{"formula": "BaH2S8", "sg": "P-1", "xc": "HSE", "calculated minimum direct energy gap [eV]": 3.15, "calculated band gap with SOC [eV]": 2.95}